{"formula": "GeTe", "sg": "Pnma, No. 62", "xc": "HSE06 + SOC", "σ/τ (undoped, 300 K) [×10¹⁸ per Ω m s]": 0.00027, "σ/τ (undoped, 600 K) [×10¹⁸ per Ω m s]": 0.075, "σ/τ (undoped, 900 K) [×10¹⁸ per Ω m s]": 0.63}
{"formula": "GeIn2MgN4", "sg": "I-42m, No. 121", "xc": "r2SCAN + SOC", "remark": "The undoped crystal's own electrons and holes change the coefficient by 10 μV/K or more up to 10¹⁸ per cm³ at 900 K, and the second set's often at heavier doping and lower temperature too. Those values hang on the gap, and on giving electrons and holes the same relaxation time. r2SCAN usually makes a gap too narrow. HSE06 gives these bands a gap of 1.94 eV", "intrinsic a-axis thermopower at 900 K [μV K⁻¹]": -547, "undoped c-axis Seebeck coefficient at 900 K [μV K⁻¹]": -511}
{"formula": "Sr2GeN2", "sg": "Cmce", "case": "holes", "xc": "r2SCAN + SOC", "remark": "The undoped crystal's own electrons and holes change the coefficient by 10 μV/K or more up to 10²⁰ per cm³ at 300 K, up to 10²⁰ at 600 K and up to 10²⁰ at 900 K, and the second set's often at heavier doping and lower temperature too. Those values, of which some even have their sign reversed, hang on the overlap, and on giving electrons and holes the same relaxation time. r2SCAN can close a real gap. HSE06 gives these bands a gap of 0.01 eV", "maximum PF/τ at 300 K [×10¹⁰ W/(m K² s)]": 4.1, "maximum PF/τ at 600 K [×10¹⁰ W/(m K² s)]": 9.3, "maximum PF/τ at 900 K [×10¹⁰ W/(m K² s)]": 12}
{"formula": "AuBaLaSe3", "sg": "Cmcm, No. 63", "xc": "r2SCAN+rVV10", "phonon contribution to the Helmholtz free energy (T = 50 K) [meV/atom]": 18, "phonon contribution to the Helmholtz free energy (T = 100 K) [meV/atom]": 10, "phonon contribution to the Helmholtz free energy (T = 200 K) [meV/atom]": -20, "phonon contribution to the Helmholtz free energy (T = 298 K) [meV/atom]": -62, "phonon contribution to the Helmholtz free energy (T = 600 K) [meV/atom]": -235, "phonon contribution to the Helmholtz free energy (T = 1000 K) [meV/atom]": -524}
{"formula": "FeNbTe3", "sg": "P21/m, No. 11", "case": "600 K", "xc": "r2SCAN+rVV10", "cubic-to-harmonic force ratio in percent at classical thermal displacements": 27, "percentage of the inverse lifetime of heat-carrying phonons due to four-phonon collisions": 7, "wave-like tunneling share of κL in percent": 4}
{"formula": "F3OW", "sg": "P212121, No. 19", "case": "600 K", "xc": "r2SCAN+U", "phonon frequency below which 50% of the heat is carried [cm^-1]": 41, "phonon frequency below which 90% of the heat is carried [cm^-1]": 765}
{"formula": "α-NaFeO2-type HfN2Sr", "xc": "r²SCAN", "highest polar longitudinal optical phonon frequency [cm^-1]": 569}
{"formula": "BaCaO2", "sg": "Pnma, No. 62", "case": "300 K", "xc": "r²SCAN", "Λ_median of heat-carrying phonons [nm]": 23, "κ-weighted median phonon speed [km/s]": 2.5, "κ-weighted median phonon relaxation time [ps]": 8.2}
{"formula": "Ag2As2HfO6", "sg": "C2/m, No. 12", "case": "CB electrons", "xc": "r2SCAN + SOC", "Seebeck coefficient S at T = 900 K and doping concentration 1e+18 cm⁻³ [μV K⁻¹]": -568, "Seebeck coefficient S at T = 900 K and doping concentration 1e+19 cm⁻³ [μV K⁻¹]": -371, "Seebeck coefficient S at T = 900 K and doping concentration 1e+20 cm⁻³ [μV K⁻¹]": -186, "Seebeck coefficient S at T = 900 K and doping concentration 1e+21 cm⁻³ [μV K⁻¹]": -67}
{"formula": "Li2B2O4(OH)4", "sg": "P21/c", "xc": "r2SCAN+rVV10", "ω_max [cm^-1]": 3594, "highest long-wavelength LO phonon frequency ωLO [cm^-1]": 3594, "mean phonon frequency [cm^-1]": 840, "equivalent Debye temperature for the first phonon frequency moment [K]": 1612, "widest gap in the phonon density of states [cm^-1]": 2061, "zero-point vibrational energy [meV/atom]": 156.3}
{"formula": "PPbRbS4", "sg": "P212121, No. 19", "xc": "r2SCAN+rVV10", "ω_max [cm^-1]": 588, "highest long-wavelength LO phonon frequency ωLO [cm^-1]": 587, "mean phonon frequency [cm^-1]": 204, "equivalent Debye temperature for the first phonon frequency moment [K]": 391, "widest gap in the phonon density of states [cm^-1]": 132, "zero-point vibrational energy [meV/atom]": 37.9}
{"formula": "SmCuW2O8", "sg": "P-1", "xc": "r²SCAN", "remark": "without LO-TO splitting", "highest Γ-point phonon frequency [cm^-1]": 928}